First-principles data

Na3Cd2AsO6 [C2/m], oxygen vacancy (V_{O}), site 4i at 0.29 0 0.7
functional: DD-RSH-CAM
remark: further charges may be stable
(+2/+1) level relative to the valence band maximum: 3.30 eV
(+2/+1) level's depth below the conduction band minimum: 1.27 eV
(+1/0) level relative to the valence band maximum: 3.47 eV
(+1/0) level's depth below the conduction band minimum: 1.11 eV

Ni5AsTe2 [I4/mmm]
functional: r2SCAN+rVV10
single-layer strain on separation from the parent crystal: -0.3 %
bulk interlayer spacing: 9.33 angstrom
shortest distance between atoms in adjacent layers: 3.86 angstrom

Ba2ZnF6(110) surface [Cmce], top layer F, then Ba
functional: r2SCAN meta-GGA
onset of empty surface states below the bulk CB edge: 0.22 eV
tensile surface stress τ averaged over in-plane directions: 0.1 N/m

α-NaFeO2 [R-3m], (10-14) surface, ending in O over NaFe
functional: r2SCAN+U
on-site magnetic moment μ of the outermost O atoms: 0.29 Bohr magnetons
on-site magnetic moment μ of the outermost Fe atoms: 3.90 Bohr magnetons

Sr3V2H2O5 [Immm], (101) surface, ending in Sr over O, from the bulk band edges
functional: r2SCAN meta-GGA
E_vac − E_VBM: 2.50 eV

Mg3ZnS4 [P-43m], Li on Zn's site, in the growth that favours it most
functional: r2SCAN with HSE06 band edges
formation energy in the +1 charge state with the Fermi level at the valence band maximum: 1.11 eV
formation energy in the 0 charge state with the Fermi level at the valence band maximum: 1.13 eV
formation energy in the -1 charge state with the Fermi level at the valence band maximum: 2.20 eV

HfO2 [Pca21], Zr on Hf's site next to a vacancy of Hf
functional: HSE06 hybrid DFT
remark: Zr_Hf–v_Hf(-4) may not be converged; Zr_Hf–v_Hf can rearrange into a lower defect
net magnetic moment of the defect with charge -4: 0 Bohr magnetons

Pd2PTe2 [P63/mmc]
functional: r2SCAN+rVV10
computed monolayer bandgap Eg: 0.00 eV